triclinic In15EuTe7Se16I in P1 by r2SCAN+rVV10 (remark: the magnetic order is undecided) => magnetization M 0.17 μB/atom
triclinic Cd16PbGe15N32 in P1 by r2SCANh => magnetization M 0.00 μB/atom